Calculated properties

Within r2SCAN + spin-orbit coupling, double perovskite Cs2NaBiBr6 is found to have an energy separation of the spin-split valence bands of 0.00 meV, a spin-splitting coefficient α_VB of 0.00 eV Å, a spin-splitting energy ΔE (CB) of 0.00 meV and a k-linear conduction-band spin-splitting coefficient of 0.00 eV Å.

Within r2SCAN + spin-orbit coupling, Be1 C1 N2 in Cm is found to have an energy separation of the spin-split valence bands of 0.00 meV and a spin-splitting energy ΔE (CB) of 0.00 meV.

Within r2SCAN + spin-orbit coupling, Ag5BiO4 in P21/c is found to have an energy separation of the spin-split valence bands of 0.00 meV, a spin-splitting coefficient α_VB of 0.00 eV Å, a spin-splitting energy ΔE (CB) of 0.00 meV and a k-linear conduction-band spin-splitting coefficient of 0.00 eV Å.

Within r2SCAN + spin-orbit coupling, Nb3SI6Br in P3m1 is found to have an energy separation of the spin-split valence bands of 31 meV, a spin-splitting coefficient α_VB of 0.21 eV Å, a spin-splitting energy ΔE (CB) of 0.00 meV and a k-linear conduction-band spin-splitting coefficient of 0.07 eV Å.

Within r2SCAN + spin-orbit coupling, stannite Ag2CdSnSe4 is found to have an energy separation of the spin-split valence bands of 2 meV, a spin-splitting coefficient α_VB of 0.39 eV Å, a spin-splitting energy ΔE (CB) of 2 meV and a k-linear conduction-band spin-splitting coefficient of 0.52 eV Å.

Within r2SCAN + spin-orbit coupling, C14H18BrNOS in P21 is found to have an energy separation of the spin-split valence bands of 3 meV and a spin-splitting energy ΔE (CB) of 0.00 meV.

C10H8N2O2S2Sn in P-1 was studied in r2SCAN + spin-orbit coupling, where its energy separation of the spin-split valence bands equals 0.00 meV, its spin-splitting coefficient α_VB equals 0.00 eV Å, its spin-splitting energy ΔE (CB) equals 0.00 meV and its k-linear conduction-band spin-splitting coefficient equals 0.00 eV Å.

Within r2SCAN + spin-orbit coupling, CdBrCl in R3m is found to have an energy separation of the spin-split valence bands of 0.00 meV, a spin-splitting energy ΔE (CB) of 0.00 meV and a k-linear conduction-band spin-splitting coefficient of 0.14 eV Å.

Al1 Na1 Te2 in I-42d was studied in r2SCAN + spin-orbit coupling, where its energy separation of the spin-split valence bands equals 10 meV, its spin-splitting coefficient α_VB equals 0.26 eV Å and its spin-splitting energy ΔE (CB) equals 0.00 meV.

Within r2SCAN + spin-orbit coupling, ordered Hf0.75Zr0.25O2 in I-42m is found to have an energy separation of the spin-split valence bands of 0.00 meV and a spin-splitting energy ΔE (CB) of 0.00 meV.

Rb1 Sc1 Se4 in P4/nbm was studied in r2SCAN + spin-orbit coupling, where its energy separation of the spin-split valence bands equals 0.00 meV, its spin-splitting coefficient α_VB equals 0.00 eV Å, its spin-splitting energy ΔE (CB) equals 0.00 meV and its k-linear conduction-band spin-splitting coefficient equals 0.00 eV Å.

In2 Se3 Sn1 in P21/m was studied in r2SCAN + spin-orbit coupling, where its energy separation of the spin-split valence bands equals 0.00 meV, its spin-splitting coefficient α_VB equals 0.00 eV Å, its spin-splitting energy ΔE (CB) equals 0.00 meV and its k-linear conduction-band spin-splitting coefficient equals 0.00 eV Å.

Within r2SCAN + spin-orbit coupling, Br5 Ca2 Fr3 I2 in I4/mmm is found to have an energy separation of the spin-split valence bands of 0.00 meV, a spin-splitting coefficient α_VB of 0.00 eV Å, a spin-splitting energy ΔE (CB) of 0.00 meV and a k-linear conduction-band spin-splitting coefficient of 0.00 eV Å.

Cs2TeS4 in C2/m was studied in r2SCAN + spin-orbit coupling, where its energy separation of the spin-split valence bands equals 0.00 meV, its spin-splitting coefficient α_VB equals 0.00 eV Å, its spin-splitting energy ΔE (CB) equals 0.00 meV and its k-linear conduction-band spin-splitting coefficient equals 0.00 eV Å.

Ge1 Li8 O6 in P63cm was studied in r2SCAN + spin-orbit coupling, where its energy separation of the spin-split valence bands equals 0.00 meV and its spin-splitting energy ΔE (CB) equals 0.00 meV.

Ba1 Cu1 Sc1 Te3 in Cmcm was studied in r2SCAN + spin-orbit coupling, where its energy separation of the spin-split valence bands equals 0.00 meV, its spin-splitting coefficient α_VB equals 0.00 eV Å, its spin-splitting energy ΔE (CB) equals 0.00 meV and its k-linear conduction-band spin-splitting coefficient equals 0.00 eV Å.

Cl1 Hg1 Te1 in C2/m was studied in r2SCAN + spin-orbit coupling, where its energy separation of the spin-split valence bands equals 0.00 meV, its spin-splitting coefficient α_VB equals 0.00 eV Å, its spin-splitting energy ΔE (CB) equals 0.00 meV and its k-linear conduction-band spin-splitting coefficient equals 0.00 eV Å.

Br4 O1 W1 in I4/m was studied in r2SCAN + spin-orbit coupling, where its energy separation of the spin-split valence bands equals 0.00 meV, its spin-splitting coefficient α_VB equals 0.00 eV Å, its spin-splitting energy ΔE (CB) equals 0.00 meV and its k-linear conduction-band spin-splitting coefficient equals 0.00 eV Å.

O6 Po1 Sr3 in P21/c was studied in r2SCAN + spin-orbit coupling, where its energy separation of the spin-split valence bands equals 0.00 meV, its spin-splitting coefficient α_VB equals 0.00 eV Å, its spin-splitting energy ΔE (CB) equals 0.00 meV and its k-linear conduction-band spin-splitting coefficient equals 0.00 eV Å.

Fe1 P4 in P21/c was studied in r2SCAN + spin-orbit coupling, where its energy separation of the spin-split valence bands equals 0.00 meV, its spin-splitting coefficient α_VB equals 0.00 eV Å, its spin-splitting energy ΔE (CB) equals 0.00 meV and its k-linear conduction-band spin-splitting coefficient equals 0.00 eV Å.

Within r2SCAN + spin-orbit coupling, La2 O6 W1 in Pbca is found to have an energy separation of the spin-split valence bands of 0.00 meV, a spin-splitting coefficient α_VB of 0.00 eV Å, a spin-splitting energy ΔE (CB) of 0.00 meV and a k-linear conduction-band spin-splitting coefficient of 0.00 eV Å.

Ba2 Se2 Sn1 Te2 in P21/m was studied in r2SCAN + spin-orbit coupling, where its energy separation of the spin-split valence bands equals 0.00 meV, its spin-splitting coefficient α_VB equals 0.00 eV Å, its spin-splitting energy ΔE (CB) equals 0.00 meV and its k-linear conduction-band spin-splitting coefficient equals 0.00 eV Å.

Within r2SCAN + spin-orbit coupling, Cu1 S2 Sc1 in P2/m is found to have an energy separation of the spin-split valence bands of 0.00 meV, a spin-splitting coefficient α_VB of 0.00 eV Å, a spin-splitting energy ΔE (CB) of 0.00 meV and a k-linear conduction-band spin-splitting coefficient of 0.00 eV Å.

Br2 Cl1 F1 K4 in Imma was studied in r2SCAN + spin-orbit coupling, where its energy separation of the spin-split valence bands equals 0.00 meV, its spin-splitting coefficient α_VB equals 0.00 eV Å, its spin-splitting energy ΔE (CB) equals 0.00 meV and its k-linear conduction-band spin-splitting coefficient equals 0.00 eV Å.